Calculated properties

Compound & Symmetry & System & Theory & Remark & Result \\
\hline
NaNbS$_2$ & P6$_3$/mmc & - & HSE06 & - & theoretical band gap 1.14 eV \\
MgTeO4 & Cmmm & - & r2SCAN & - & net moment 0.00 μB per atom \\
Cu$_2$MgO$_4$ & P2/m & - & r2SCAN+U & - & shear modulus 36 GPa; Young's modulus 89 GPa \\
LaTaO$_4$ & Pna2$_1$ & temperature: 300 & r2SCAN & - & lattice thermal conductivity in its best direction at 300 K by the Boltzmann equation in r2SCAN 2.95 W/(m K); mean lattice thermal conductivity with one isotope of each element at 300 K by the Boltzmann equation in r2SCAN 2.22 W/(m K); share of the heat-carrying phonons' scattering that is by four-phonon collisions at 300 K by the Boltzmann equation in r2SCAN 7.8 %; free path beyond which half of the heat is carried at 300 K by the Boltzmann equation in r2SCAN 14.3 nm; lattice thermal conductivity along a at 300 K by the Boltzmann equation in r2SCAN 1.45 W/(m K); lattice thermal conductivity along b at 300 K by the Boltzmann equation in r2SCAN 2.95 W/(m K) \\
TaPtAl & Pnma & no spin & HSE06 & - & volume 15.7 Å³ per atom \\
Rb$_4$ZnP$_2$ & R-3m & - & HSE06 & - & theoretical band gap 1.36 eV \\
La$_2$TeI$_2$ & R-3m & - & r2SCAN+rVV10, from the Fermi surface & - & mean plasma frequency 2.68 eV \\
Cd$_2$ZnAlSi$_2$As$_5$Se & P1 & - & HSEsol & - & static permittivity 11.4 \\
Tc2Ge & I4/mmm & - & r2SCAN & - & net moment 0.00 μB per atom \\
CaGa$_2$Al$_2$Ti$_5$N$_{10}$ & P3m1 & spin-orbit: if heavy & anisotropic Eliashberg theory in r2SCAN & - & superconducting temperature by anisotropic Eliashberg theory in r2SCAN, with any correction for spin-orbit coupling 18.9 K \\
PdSiSe$_3$ & C2/m & - & HSE06 & - & theoretical least direct gap 2.08 eV \\
MgZn$_3$Se$_4$ & P-43m & temperature: 300 & Boltzmann equation in r2SCAN & - & mean lattice thermal conductivity in r2SCAN at 300 K 13.2 W/(m K); lattice thermal conductivity in its worst direction at 300 K by the Boltzmann equation in r2SCAN 13.23 W/(m K); ratio of the best direction's lattice thermal conductivity to the worst's at 300 K by the Boltzmann equation in r2SCAN 1.00; mean width of the phonons, as a share of their frequency, at 300 K by the Boltzmann equation in r2SCAN 0.78 %; share of the lattice thermal conductivity that is tunnelling between modes at 300 K by the Boltzmann equation in r2SCAN 1.57 % \\
Sc$_2$Ti$_2$MoIn & P4/mmm & - & PBEsol & - & energy of formation -0.18 eV per atom \\
PtCu$_3$Be$_4$ & I4/mmm & - & r2SCAN & - & volume 10.1 Å³ per atom \\
Y$_3$AsN$_4$ & I-43m & - & r2SCAN & - & shear modulus 99 GPa; Young's modulus 242 GPa \\
Ba$_4$TiTa$_3$O$_{12}$ & P4/mmm & - & r2SCAN & - & volume 13.5 Å³ per atom \\
CaSmFeO4 & Aem2 & - & r2SCAN+U & 4f moments left out & largest atomic moment 3.87 μB; magnetisation 0.00 T; lead of parallel spins over the best other order -215 meV per magnetic atom \\
Cu$_3$Mg$_2$TaO$_6$ & C2/m & temperature: 300 & Boltzmann equation in PET-MAD, on a structure that the potential relaxed and DFT didn't & - & mean lattice thermal conductivity at 300 K by the Boltzmann equation in a learned potential 5.35 W/(m K); lattice thermal conductivity in its best direction at 300 K by the Boltzmann equation in a learned potential 8.55 W/(m K); lattice thermal conductivity in its worst direction at 300 K by the Boltzmann equation in a learned potential 3.08 W/(m K); ratio of the best direction's lattice thermal conductivity to the worst's at 300 K by the Boltzmann equation in a learned potential 2.78; mean lattice thermal conductivity with one isotope of each element at 300 K by the Boltzmann equation in a learned potential 5.43 W/(m K); mean width of the phonons, as a share of their frequency, at 300 K by the Boltzmann equation in a learned potential 2.65 % \\
TiNiP & Pnma & (112) surface plane, spin-restricted & r2SCAN & - & work function 4.39 eV \\
Ni$_2$Al$_2$Ge$_2$O$_9$ & P-3c1 & (01-12) surface plane & r2SCAN+U & - & surface energy 1.54 J/m² \\
TlNbO$_2$F$_2$ & Cc & - & r2SCAN+rVV10 & - & volume 16.8 Å³ per atom \\
2H-AuAlO$_2$ & P6$_3$/mmc & carriers: holes & PBEsol, with HSE06's band energies & - & hole mobility from full matrix elements, along the best axis 100 cm²/(V s); hole mobility in the basal plane, where the crystal is tetragonal, trigonal or hexagonal 100 cm²/(V s); hole mobility along c, where the crystal is tetragonal, trigonal or hexagonal 13 cm²/(V s); weighted hole mobility 650 cm²/(V s); momentum relaxation time of holes 33 fs; size of the Seebeck coefficient with 10¹⁸ holes per cm³, by that model 610 μV/K \\
phenakite-type BeP$_2$N$_4$ & - & - & r2SCAN & - & density 3.25 g/cm³; energy above competing phases -111 meV/atom; cohesive energy 5.10 eV/atom \\
Li$_4$ICl$_3$ & Pm-3n & - & a learned potential, Reuss's bound at 300 K, on a structure that the potential relaxed and DFT didn't & - & Reuss bulk modulus at 300 K by a learned potential 24.9 GPa \\